Compound; System; Method; Remark; Result
a-InGaZnO (In:Ga:Zn = 1:4:1); "Ga atom (with a share of the trapped electrons; neighbours O at 1.93, 1.95 and 2.14 Å; H at 1.80 Å; nearest metal Ga at 2.47 Å; 1.28 Å from the defect) at an O vacancy holding one H (charge -1; as H on metal; the missing O was bonded to 2 Ga and 1 Zn; nearest metals Ga at 1.3 Å, Ga at 1.7 Å, Zn at 2.1 Å, Ga at 3.0 Å and Ga at 3.5 Å)"; r2SCAN ΔSCF; "not checked against measurements; a learned potential made the glass; metals trap two of the electrons, and in HSE06 such forms are almost never as stable as charge +1; without the cell's charged background, about 0.2 eV higher per unit of positive charge"; Ga 2p chemical shift in binding energy, referenced to the average of all Ga sites in the defect-free film -0.49 eV
amorphous Ga-Zn oxide (Ga:Zn = 1:5); "Ga atom (neighbours O at 1.86, 1.92 and 2.05 Å; H at 1.71 Å; nearest metal Ga at 2.58 Å; 1.43 Å from the defect) at an O vacancy holding one H (charge -1; as H on metal; the missing O was bonded to 2 Ga and 1 Zn; nearest metals Ga at 1.4 Å, Ga at 1.6 Å, Zn at 1.7 Å, Zn at 3.2 Å and Zn at 3.3 Å)"; HSE06 ΔSCF on r2SCAN geometries; "not checked against measurements; a learned potential made the glass; it may ionize in a larger cell; metals trap two of the electrons, and in HSE06 such forms are almost never as stable as charge +1; without the cell's charged background, about 0.2 eV higher per unit of positive charge"; Ga 2p chemical shift in binding energy, referenced to the average of all Ga sites in the defect-free film -0.37 eV
amorphous indium gallium oxide with an atomic In:Ga ratio of 1:5; "Ga atom (neighbours O at 1.83, 1.86, 1.91 and 1.93 Å; nearest metal Ga at 2.72 Å; 2.26 Å from the defect) at an O vacancy (charge +2; the missing O was bonded to 3 Ga; nearest metals Ga at 1.8 Å, Ga at 2.3 Å, Ga at 2.4 Å, Ga at 2.5 Å and In at 3.5 Å)"; LAK ΔSCF on r2SCAN geometries; "not checked against measurements; a learned potential made the glass; without the cell's charged background, about 0.2 eV higher per unit of positive charge"; Ga 2p chemical shift in binding energy, referenced to the average of all Ga sites in the defect-free film 1.00 eV
a-InGaZnO (In:Ga:Zn = 3:2:1); "Ga atom (neighbours O at 1.83, 1.88 and 1.89 Å; H at 1.58 Å; nearest metal In at 3.07 Å; 1.58 Å from the defect) at an O vacancy holding two H (charge 0; as two H on metals; the missing O was bonded to 2 In and 2 Ga; nearest metals Ga at 1.6 Å, Ga at 1.9 Å, In at 2.9 Å, In at 3.4 Å and In at 3.5 Å)"; r2SCAN ΔSCF; "not checked against measurements; a learned potential made the glass; includes a lasting rearrangement of the glass"; Ga 2p chemical shift in binding energy, referenced to the average of all Ga sites in the defect-free film 0.12 eV
amorphous gallium zinc oxide with an atomic Ga:Zn ratio of 5:1; "Ga atom (neighbours O at 1.85, 1.90 and 1.92 Å; H at 1.53 Å; nearest metal Zn at 2.90 Å; 1.53 Å from the defect) at an O vacancy holding two H (charge +2; as one H on metal and a hydroxyl; the missing O was bonded to 3 Ga; nearest metals Ga at 1.6 Å, Ga at 2.6 Å, Ga at 3.0 Å, Ga at 3.3 Å and Ga at 3.3 Å)"; r2SCAN ΔSCF; "not checked against measurements; a learned potential made the glass; without the cell's charged background, about 0.2 eV higher per unit of positive charge"; Ga 2p chemical shift in binding energy, referenced to the average of all Ga sites in the defect-free film 0.21 eV
amorphous form of Ga2O3; "Ga atom (neighbours O at 1.86, 1.89, 1.93, 2.00 and 2.01 Å; nearest metal Ga at 2.76 Å; 3.6 Å from the defect) at an O vacancy (charge +2; the missing O was bonded to 3 Ga; nearest metals Ga at 1.6 Å, Ga at 2.0 Å, Ga at 2.1 Å, Ga at 3.6 Å and Ga at 3.6 Å)"; r2SCAN ΔSCF; "not checked against measurements; a learned potential made the glass; includes a lasting rearrangement of the glass; without the cell's charged background, about 0.2 eV higher per unit of positive charge"; Ga 2p chemical shift in binding energy, referenced to the average of all Ga sites in the defect-free film 0.14 eV
a-InGaZnO (In:Ga:Zn = 2:1:3); "metal with a share of the trapped electrons at an O vacancy holding one H (charge -1; with two electrons trapped on metals)"; r2SCAN ΔSCF; "not checked against measurements; a learned potential made the glass; without the cell's charged background, about 0.2 eV higher per unit of positive charge; most sites may ionize in a larger cell; some sites include a lasting rearrangement of the glass; most sites are probably less stable than at charge +1"; "mean shift in Ga 2p core-electron binding energy (ΔCEBE) across 6 sites where the atom is gallium, measured from that element's average in the defect-free film -0.60 eV; minimum Ga 2p core-level shift (CLS) across 6 Ga sites, referenced to the mean Ga binding energy in the defect-free film -0.89 eV; Ga 2p chemical shift with respect to the average Ga 2p binding energy in the defect-free film, highest of 6 sites where that atom is gallium -0.23 eV"
GaN(1-100) with an overlayer of SiO2; "Ga atom (bonded to 3 N at 1.85 to 1.88 Å; 2.4 Å from the defect's centre; 4.6 Å into the GaN from the interface) (the lower in binding energy of 2 such) at an N vacancy (charge +3; 3.4 Å into the GaN from the interface) in a stack"; HSE06 ΔSCF; "atoms' shifts narrowly missed their lab check; one small model of the interface"; defect-induced shift in the Ga 2p binding energy of the same atom 2.10 eV
pseudomorphic Al0.25Ga0.75N on GaN(0001); "Ga atom (bonded to 3 N at 1.94 Å; 2.0 Å from the defect's centre; 6.1 Å into the Al0.25Ga0.75N from the interface at the N face (000-1) of GaN) at an N vacancy (charge +1; 6.1 Å into the Al0.25Ga0.75N from the interface at the Ga face (0001) of GaN) in a stack"; r2SCAN ΔSCF on HSE06 geometries; "atoms' shifts narrowly missed their lab check; one small model of the interface; the alloy is an ordered stand-in"; defect-induced shift in the Ga 2p binding energy of the same atom 0.50 eV
amorphous HfO2 on amorphous InGaZnO4; "Ga atom (bonded to 3 O at 1.83 to 1.94 Å and 1 In at 2.64 Å; 2.3 Å from the defect's centre; 6.8 Å into the amorphous InGaZnO4 from the other interface) at an O vacancy with added 2 H (charge +2; 5.1 Å into the amorphous InGaZnO4 from the interface) in a stack"; HSE06 ΔSCF; "atoms' shifts narrowly missed their lab check; one small model of the interface; includes a wider rearrangement of the stack; the passivant doesn't stay bonded at the defect"; ΔBE(Ga 2p) vs. the interior mean of defect-free amorphous InGaZnO4 0.17 eV
amorphous Al2O3/amorphous InGaZnO4 heterostructure; "Ga atom (bonded to 4 O at 1.80 to 1.94 Å; bonded to the added O; 5.4 Å into the amorphous InGaZnO4 from the interface) at interstitial O (charge 0; 5.3 Å into the amorphous InGaZnO4 from the interface) in a stack"; PBEsol ΔSCF on HSE06 geometries; "atoms' shifts narrowly missed their lab check; one small model of the interface; includes a wider rearrangement of the stack"; "defect-induced shift in the Ga 2p binding energy of the same atom 0.11 eV; initial-state part of the defect-induced Ga 2p BE shift (same atom, with vs. without the defect) 0.12 eV; Ga 2p ΔBE, final-state part (with defect minus without, same atom) -0.01 eV"
amorphous gallium zinc oxide with an atomic Ga:Zn ratio of 1:2; "Ga atom (with a share of the trapped electrons; neighbours O at 1.90, 1.90, 2.08 and 2.12 Å; nearest metal Zn at 2.85 Å; 1.8 Å from the defect) at an O vacancy (charge 0; the missing O was bonded to 1 Ga and 3 Zn; nearest metals Zn at 1.6 Å, Zn at 1.7 Å, Ga at 1.8 Å, Zn at 2.3 Å and Zn at 3.5 Å)"; LAK ΔSCF on r2SCAN geometries; "not checked against measurements; a learned potential made the glass"; Ga 2p chemical shift in binding energy, referenced to the average of all Ga sites in the defect-free film 0.08 eV